r²SCAN+rVV10 predicts that a sheet of NbCr2Se6 in C2/m (1 layer) has a formation energy per atom of -0.70 eV atom⁻¹.
r²SCAN predicts that GaAl2PSb2 in Imm2 has a B0 of 63 GPa.
rVV10 gives a two-dimensional crystal of rhenium ditelluride in P-1, triclinic (1L) an electron effective mass m* of 1.14 m_e.
HSE06 predicts that La2 Rh1 Se1 in R-3m, rhombohedral (remark: doubtful: it includes the strain energy of another functional's geometry) has a formation energy per atom of -1.49 eV atom⁻¹.
PET-MAD-S 1.6 (machine-learned potential) predicts that the neutral Vac_Te defect (site 6 of 7) in Cd5 Mg1 Te7 Zn1 in R3m, rhombohedral (42 atoms per supercell, pure elements as reference) has a defect formation energy of 2.82 eV.
SOGGA gives the (010) surface of ScNbCo2Sb2 in Pmn21 (8.4 Å film) (remark: doubtful: it includes the strain energy of another functional's geometry) a surface energy γ of 2.25 J/m².
r²SCAN gives the Hg_In defect (site 1 of 2) in Al1 Ga1 In1 Sb3 in P3m1, trigonal (1 in every 6 substituted) a substitution energy E_sub of 0.95 eV.
sX-LDA predicts that the Ag3 Cs1 Se2 (100) surface in C2/m, monoclinic (7.6 Å thick film) has a theoretical band-gap energy of 1.07 eV.
HSE06 gives the Ge_Sn defect in kesterite CZTSe (1 in every 4 substituted) a theoretical E_LUMO − E_HOMO of 0.853 eV.
PBEsol predicts that the Ba1 Ce1 N2 (11-20) surface in P63/mmc, hexagonal (9.1 Å thick film) has a theoretical band-gap energy of 0.54 eV.
r²SCAN+rVV10 predicts that the (100) surface of LaRhNiAl2 in P4/nmm (8.5 Å film) has a surface energy γ of 1.70 J/m².
HISS gives the Ir1 Nb1 (001) surface in Pmma, orthorhombic (14.5 Å thick film) (remark: doubtful: it includes the strain energy of another functional's geometry) a surface energy γ of 2.71 J/m².
HSE06 gives a neutral S-on-Pb antisite (site 3 of 3) in Pb3Zn2S5 in Cm (30-atom cell) a theoretical maximum bandgap in the neighbourhood of the Fermi energy of 1.503 eV and a theoretical E_LUMO − E_HOMO of 1.503 eV.
PBEsol predicts that melilite-type Ba2FeGe2O7 has a maximum spin magnetic moment on a single atom of 3.324 Bohr magnetons.
r²SCAN predicts that the Ag3 Ca2 In2 (001) surface in C2/m, monoclinic (19.6 Å thick film) has a surface energy γ of 0.89 J/m².
PBEsol predicts that the Sb_Bi defect in Ba1 Bi4 In1 in F-43m, cubic (with 6.25% antimony) has a power reflection coefficient at 589 nm of 70.82 %, an optical constant n at 589 nm of 2.027, an imaginary part of the refractive index at 589 nm of 4.316, an optical constant n at 193 nm of 0.551 and an imaginary part of the refractive index at 193 nm of 1.894.
PBEsol predicts that Co substituting for Ni (8-fold site) in Ni3Sb2As2 in P21/c (1 in 12) has a N(E) within ~0.4 eV of EF of 0.521 states/eV per atom.
PBEsol predicts that the Co2 Ni1 Pd6 (100) surface in Fmmm, orthorhombic (7.6 Å thick film) has a surface energy γ of 2.10 J/m².
PBEsol gives the Fe1 Mn2 (100) surface in C2/m, monoclinic (13.0 Å thick film) (remark: doubtful) a mean NN distance of 2.376 Å, an extent of the slab's atomic coordinates along the surface normal of 11.86 Å and a shortest nearest-neighbor distance of 2.356 Å.
PET-OMAD-S (machine-learned potential) predicts that the Al_Hg defect (site 4 of 4) in Hg4 Te7 Zn3 in Cm, monoclinic (1 in every 12 substituted) has a substitution energy E_sub of -0.55 eV.
PBEsol predicts that the neutral Vac_Ta defect in Mo1 Ta1 W2 in F-43m, cubic (32-site supercell) has a N(E) within ~0.4 eV of EF of 0.596 states/eV per atom.
r²SCAN+SOC gives the neutral Vac_Sn defect (site 2 of 3) in Au1 Bi3 Cu5 Sn3 in P3m1, trigonal (36 atoms per supercell, pure elements as reference) (remark: doubtful: it includes the strain energy of another functional's geometry) a defect formation energy of 1.26 eV.
PBEsol+D3(BJ) gives the ordered Cd0.2Zn0.8Se0.8Te0.2 (100) surface in I-4m2, tetragonal (8.2 Å thick film) an electron affinity (EA) of 3.72 eV.
OFR2 predicts that the neutral Vac_Cd defect in Cd1 Pb3 Zr5 in P63/mcm, hexagonal (36-site supercell) has a N(E) within ~0.4 eV of EF of 0.794 states/eV per atom.
PET-MAD-S 1.6 (machine-learned potential) predicts that the Zr_La defect in Ca1 La1 P2 Pd5 in P4/mmm, tetragonal (1 in every 4 substituted) has a substitution energy E_sub of 1.75 eV.
HISS predicts that the (010) surface of CoCuInBi in Pmc21 (5.5 Å film) has a total magnetic moment per atom of 0.44 Bohr magnetons per atom.
MN12-SX predicts that As1 Mg1 P1 Si1 in I212121, orthorhombic has a hole effective mass (harmonic mean over directions) of 0.346 m_e.
r²SCAN+rVV10 predicts that the neutral Cu_Si defect (next to 2 Cu, 4 Hf, 1 Si and 2 Ti) in Cu4 Hf2 Si4 Ti1 in C2/m, monoclinic (33 atoms per supercell, pure elements as reference) (remark: doubtful: it includes the strain energy of another functional's geometry) has a defect formation energy of 0.96 eV.
SevenNet-l3i5 (machine-learned potential) gives the Fe_V defect in L10 VRh (1 in every 16 substituted) a substitution energy E_sub of 0.02 eV.
PBE0-1/3 gives O6 Se2 Te1 in P21/c, monoclinic a strong-absorption onset (α = 10 μm⁻¹) of 4.513 eV, a power reflection coefficient at 589 nm of 12.06 %, an optical constant n at 589 nm of 2.064, an imaginary part of the refractive index at 589 nm of 0.000, an optical constant n at 193 nm of 1.851 and an imaginary part of the refractive index at 193 nm of 0.609.
HSE06 gives Pb substituting for Ga (next to 3 Pd, 2 Pt and 6 Ti) in Ti2PtPdGa2 in P-6m2 (1 in 12) a N(E) within ~0.4 eV of EF of 0.468 states/eV per atom.
r²SCAN predicts that Nb5 Te4 in I4/m, tetragonal has a N(E) within ~0.4 eV of EF of 0.601 states/eV per atom, a Voigt–Reuss–Hill shear modulus of 42.90 GPa, a Young's modulus E in the Hill approximation of 110.2 GPa, a single-crystal elastic constant C11 of 135.6 GPa, a single-crystal elastic constant C12 of 86.08 GPa and a single-crystal elastic constant C13 of 59.49 GPa.